First-principles data

Task: estimate the DFT (r2SCAN) result for a Zn atom (bonded to 4 O; 2.50 Å from the defect) at interstitial H (charge -1; as a hydroxyl; nearest metals Zn at 2.2 Å, Zn at 2.4 Å, Zn at 2.5 Å, Zn at 2.5 Å and Zn at 2.6 Å) in amorphous In-Zn oxide (In:Zn = 1:3) (remark: not checked against measurements; a learned potential made the glass; it may ionize in a larger cell; metals trap two of the electrons, and in HSE06 such forms are almost never as stable as charge +1; without the cell's charged background, about 0.2 eV higher per unit of positive charge; with the core hole its sign may differ).
Answer: initial-state Zn 1s core-level binding energy shift relative to the Zn average in the defect-free film -0.38 eV and change in the atom's initial-state Zn 1s binding energy on introducing the defect -0.50 eV

Q: What does DFT (r2SCAN) give for an O atom (bonded to 3 In and 1 Zn; 3.43 Å from the defect) at an O vacancy (charge 0; the missing O was bonded to 4 In; nearest metals In at 1.7 Å, In at 2.1 Å, In at 2.1 Å, In at 2.3 Å and Ga at 3.3 Å) in amorphous In-Ga-Zn oxide (In:Ga:Zn = 3:2:1) (remark: not checked against measurements; a learned potential made the glass; with the core hole its sign may differ)?
A: The initial-state O 1s core-level binding energy shift relative to the O average in the defect-free film is 0.20 eV and the change in the atom's initial-state O 1s binding energy on introducing the defect is -0.06 eV.

Task: estimate the r2SCAN + Kubo-Greenwood on PBEsol geometries result for randomly distributed Sb_Ta substitutional defects in tantalum (Im-3m) (mean over directions with stationary atoms, 3.0 defects for every 100 sites of the host lattice).
Answer: residual (zero-temperature) resistivity 20.7 uOhm cm and residual resistivity per unit defect concentration 6.9 μΩ cm per % of sites

Task: estimate the r2SCAN on HSE06 geometries result for Zn on C's site in C (Fd-3m) (charge +1, spin 3/2, about Td symmetry, nucleus: C with 4 C at 1.54 to 1.55 Å, 2.54 Å from the atom with the most spin, mean of 12 alike).
Answer: Voronoi spin population of the atom 0.011 electrons